crystal & symmetry & functional & result \\
\hline
SeO2 & P212121 & r2SCAN and r2SCAN+rVV10 & largest linear electro-optic coefficient 7.95 pm/V; maximum n³r 60.0 pm/V; maximum n³r/ε with ε along the applied field 5.84 pm/V \\
Ca2Cu3O5 & Immm & r2SCAN & net magnetization 0.0 μB per atom \\